| crystal | symmetry | functional | result |
|---|---|---|---|
| CaZrTaIr2 | I-4m2, No. 119 | DFT (r2SCAN) | zz component of the Ir electric-field-gradient tensor in its principal axis system -24.4 ×10²¹ V/m²; EFG asymmetry parameter η at the Ir site 0.42; modulus of the iridium nuclear quadrupole coupling e²Qq/h 482 MHz; highest zero-field quadrupole resonance frequency of the Ir nuclei 248 MHz |
| Cs2HgNpCl6 | Pmmn, No. 59 | r2SCAN+rVV10 | zz component of the Hg electric-field-gradient tensor in its principal axis system 3.91 ×10²¹ V/m²; EFG asymmetry parameter η at the Hg site 0.90 |
| AuInZrS3 | Cmcm, No. 63 | DFT (r2SCAN) | zz component of the Au electric-field-gradient tensor in its principal axis system -27.5 ×10²¹ V/m²; EFG asymmetry parameter η at the Au site 0.44; modulus of the gold nuclear quadrupole coupling e²Qq/h 363 MHz; highest zero-field quadrupole resonance frequency of the Au nuclei 187 MHz |
| YbAgAuSi2 | I-4m2, No. 119 | DFT (r2SCAN) | zz component of the Au electric-field-gradient tensor in its principal axis system -7.28 ×10²¹ V/m²; EFG asymmetry parameter η at the Au site 0.00; modulus of the gold nuclear quadrupole coupling e²Qq/h 96.2 MHz; highest zero-field quadrupole resonance frequency of the Au nuclei 48.1 MHz |
| EuHgPb | P63mc | DFT (r2SCAN) | zz component of the Hg electric-field-gradient tensor in its principal axis system 8.25 ×10²¹ V/m²; EFG asymmetry parameter η at the Hg site 0.03 |
| KCoAu3(CN)6 | P312, No. 149 | DFT (r2SCAN) | zz component of the Au electric-field-gradient tensor in its principal axis system -85.6 ×10²¹ V/m²; EFG asymmetry parameter η at the Au site 0.07; modulus of the gold nuclear quadrupole coupling e²Qq/h 1132 MHz; highest zero-field quadrupole resonance frequency of the Au nuclei 567 MHz |
| CaPt4Si2 | P4_2/mnm, No. 136 | DFT (r2SCAN) | zz component of the Pt electric-field-gradient tensor in its principal axis system -8.99 ×10²¹ V/m²; EFG asymmetry parameter η at the Pt site 0.34 |
| AuZn2Sn | Cm, No. 8 | DFT (r2SCAN) | zz component of the Au electric-field-gradient tensor in its principal axis system -12.1 ×10²¹ V/m²; EFG asymmetry parameter η at the Au site 0.88; modulus of the gold nuclear quadrupole coupling e²Qq/h 161 MHz; highest zero-field quadrupole resonance frequency of the Au nuclei 90.1 MHz |
| Mn6RuIr | P4/m, No. 83 | DFT (r2SCAN) | zz component of the Ru electric-field-gradient tensor in its principal axis system -0.30 ×10²¹ V/m²; modulus of the ruthenium nuclear quadrupole coupling e²Qq/h 3.39 MHz; highest zero-field quadrupole resonance frequency of the Ru nuclei 1.02 MHz; zz component of the Ir electric-field-gradient tensor in its principal axis system 1.06 ×10²¹ V/m²; EFG asymmetry parameter η at the Ir site 0.00 |
| La2Ni3IrAs4 | P-4m2 | DFT (r2SCAN) | zz component of the Ir electric-field-gradient tensor in its principal axis system -13.1 ×10²¹ V/m²; EFG asymmetry parameter η at the Ir site 0.00 |
| Rb2NaHgCl5 | Cmc21 | r2SCAN+rVV10 | zz component of the Hg electric-field-gradient tensor in its principal axis system -19.6 ×10²¹ V/m²; EFG asymmetry parameter η at the Hg site 0.63 |
| Nb8Ir | I4/mmm, No. 139 | DFT (r2SCAN) | zz component of the Ir electric-field-gradient tensor in its principal axis system 26.6 ×10²¹ V/m²; EFG asymmetry parameter η at the Ir site 0.00; modulus of the iridium nuclear quadrupole coupling e²Qq/h 526 MHz; highest zero-field quadrupole resonance frequency of the Ir nuclei 263 MHz |
| Co2PdPtSi2 | P4mm | DFT (r2SCAN) | zz component of the Pt electric-field-gradient tensor in its principal axis system -18.2 ×10²¹ V/m²; EFG asymmetry parameter η at the Pt site 0.00 |
| La3Y | P-6m2, No. 187 | DFT (r2SCAN) | zz component of the Y electric-field-gradient tensor in its principal axis system 2.53 ×10²¹ V/m²; EFG asymmetry parameter η at the Y site 0.12 |
| YAu | Pnma | DFT (r2SCAN) | zz component of the Au electric-field-gradient tensor in its principal axis system 17.9 ×10²¹ V/m²; EFG asymmetry parameter η at the Au site 0.81; modulus of the gold nuclear quadrupole coupling e²Qq/h 237 MHz; highest zero-field quadrupole resonance frequency of the Au nuclei 131 MHz |
| Nb2IrB2 | Immm, No. 71 | DFT (r2SCAN) | zz component of the Ir electric-field-gradient tensor in its principal axis system 9.79 ×10²¹ V/m²; EFG asymmetry parameter η at the Ir site 0.27 |
| AuSnBi2 | P4/nmm, No. 129 | r2SCAN+rVV10 | zz component of the Au electric-field-gradient tensor in its principal axis system -12.9 ×10²¹ V/m²; EFG asymmetry parameter η at the Au site 0.04; modulus of the gold nuclear quadrupole coupling e²Qq/h 170 MHz; highest zero-field quadrupole resonance frequency of the Au nuclei 85.1 MHz |
| LaPd8Au4 | I4/mmm, No. 139 | DFT (r2SCAN) | zz component of the Au electric-field-gradient tensor in its principal axis system 12.1 ×10²¹ V/m²; EFG asymmetry parameter η at the Au site 0.71 |
| NaOsH2Cl8 | C2/m, No. 12 | r2SCAN+rVV10 | zz component of the Os electric-field-gradient tensor in its principal axis system -7.31 ×10²¹ V/m²; EFG asymmetry parameter η at the Os site 0.50 |
| Mg6PdPt2 | P-3m1, No. 164 | DFT (r2SCAN) | zz component of the Pt electric-field-gradient tensor in its principal axis system -2.38 ×10²¹ V/m²; EFG asymmetry parameter η at the Pt site 0.00 |
| Sr5Al | C2/m, No. 12 | DFT (r2SCAN) | zz component of the Al electric-field-gradient tensor in its principal axis system 0.92 ×10²¹ V/m²; EFG asymmetry parameter η at the Al site 0.45; modulus of the aluminum nuclear quadrupole coupling e²Qq/h 3.25 MHz; highest zero-field quadrupole resonance frequency of the Al nuclei 0.939 MHz |
| Ir2TaAl | P4/mmm, No. 123 | DFT (r2SCAN) | zz component of the Ir electric-field-gradient tensor in its principal axis system 3.67 ×10²¹ V/m²; EFG asymmetry parameter η at the Ir site 0.00; modulus of the iridium nuclear quadrupole coupling e²Qq/h 72.5 MHz; highest zero-field quadrupole resonance frequency of the Ir nuclei 36.2 MHz; zz component of the Ta electric-field-gradient tensor in its principal axis system -1.71 ×10²¹ V/m² |
| Ag2AuSb | I4/mmm | DFT (r2SCAN) | zz component of the Au electric-field-gradient tensor in its principal axis system 1.44 ×10²¹ V/m²; EFG asymmetry parameter η at the Au site 0.00; modulus of the gold nuclear quadrupole coupling e²Qq/h 19.1 MHz; highest zero-field quadrupole resonance frequency of the Au nuclei 9.54 MHz |
| LaMgPt2 | R-3m, No. 166 | DFT (r2SCAN) | zz component of the Pt electric-field-gradient tensor in its principal axis system 12.9 ×10²¹ V/m²; EFG asymmetry parameter η at the Pt site 0.00 |
| La3Au2Zn4 | C2/m | DFT (r2SCAN) | zz component of the Au electric-field-gradient tensor in its principal axis system 42.2 ×10²¹ V/m²; EFG asymmetry parameter η at the Au site 0.05; modulus of the gold nuclear quadrupole coupling e²Qq/h 558 MHz; highest zero-field quadrupole resonance frequency of the Au nuclei 279 MHz |
| Ti2NiIr | Fmmm, No. 69 | DFT (r2SCAN) | zz component of the Ir electric-field-gradient tensor in its principal axis system 3.75 ×10²¹ V/m²; EFG asymmetry parameter η at the Ir site 0.45; modulus of the iridium nuclear quadrupole coupling e²Qq/h 74.1 MHz; highest zero-field quadrupole resonance frequency of the Ir nuclei 38.3 MHz |
| Gd2PtAl4Ge2 | I4/mmm, No. 139 | DFT (r2SCAN) | zz component of the Pt electric-field-gradient tensor in its principal axis system 13.0 ×10²¹ V/m²; EFG asymmetry parameter η at the Pt site 0.06 |
| Mg3Rh2Pt | P4/mmm, No. 123 | DFT (r2SCAN) | zz component of the Pt electric-field-gradient tensor in its principal axis system -7.34 ×10²¹ V/m²; EFG asymmetry parameter η at the Pt site 0.00 |
| Ca3Pt6Al2 | Im-3m | DFT (r2SCAN) | zz component of the Ca electric-field-gradient tensor in its principal axis system 4.56 ×10²¹ V/m²; EFG asymmetry parameter η at the Ca site 0.00; modulus of the calcium nuclear quadrupole coupling e²Qq/h 4.50 MHz; highest zero-field quadrupole resonance frequency of the Ca nuclei 0.965 MHz; zz component of the Pt electric-field-gradient tensor in its principal axis system 32.3 ×10²¹ V/m²; EFG asymmetry parameter η at the Pt site 0.21 |
| Sr8IrGa2 | C2/m | DFT (r2SCAN) | zz component of the Ir electric-field-gradient tensor in its principal axis system -5.68 ×10²¹ V/m²; EFG asymmetry parameter η at the Ir site 0.46; modulus of the iridium nuclear quadrupole coupling e²Qq/h 112 MHz; highest zero-field quadrupole resonance frequency of the Ir nuclei 58.0 MHz |
| RbAuH2F8 | C2/m, No. 12 | r2SCAN+rVV10 | zz component of the Au electric-field-gradient tensor in its principal axis system 2.73 ×10²¹ V/m²; EFG asymmetry parameter η at the Au site 0.59 |
| Zr8Ni3Au | C222, No. 21 | DFT (r2SCAN) | zz component of the Au electric-field-gradient tensor in its principal axis system 6.21 ×10²¹ V/m²; EFG asymmetry parameter η at the Au site 0.29; modulus of the gold nuclear quadrupole coupling e²Qq/h 82.2 MHz; highest zero-field quadrupole resonance frequency of the Au nuclei 41.7 MHz |